Simulation summary

When BaGeTeO6 (P-6c2, hexagonal) is calculated with DD-RSH-CAM with spin-orbit coupling, the calculated band gap is 7.02 eV.